Computed values

## ScBeAlSi₂ (space group P3m1, trigonal)
r2SCAN results
phonon-limited resistivity at room temperature along the most conductive direction (r2SCAN): 22.36 μΩ·cm
maximum-to-minimum directional resistivity ratio from the r²SCAN functional: 1.8
r2SCAN electron-phonon resistivity at 77 K in the Ziman approximation: 2.56 μΩ·cm
temperature coefficient of the phonon-limited resistivity at room temperature: 0.41 % per K
Drude mean free time of electrons at room temperature from the r2SCAN functional: 19.6 fs
plasma energy ħω_p (r2SCAN): 3.08 eV

## CaZr(BO₃)₂ (space group R-3c, rhombohedral)
HSE06 results
calculated minimum vertical gap between the valence and conduction bands: 6.33 eV

## MgGa₂N₂ (space group P6₃/mmc, hexagonal)
DD-r²SCANH with spin-orbit coupling results
offset of the lowest direct gap above the band gap computed with DD-r²SCANH: 0.21 eV

## RbAu (space group Pm-3m)
r2SCAN results
magnetic moment: 0.00 μB per atom

## rutile SnO₂ (space group P4₂/mnm, tetragonal)
HSE06 results
enthalpy of formation: -1.69 eV/atom
experimental value: formation enthalpy = -580.7 kJ/mol (tetragonal, 298 K)

## SbBr₃ (space group R3c, rhombohedral)
r²SCAN+D3 results
magnetic moment: 0.00 μB per atom

## KCuCO3 (space group P21/m)
HSE06 results
calculated minimum vertical gap between the valence and conduction bands: 3.31 eV

## BaO (space group Cmcm)
r2SCAN results
r2SCAN high-frequency relative permittivity: 3.75
experimental value: BaO (rocksalt, Fm-3m): electronic permittivity = 3.83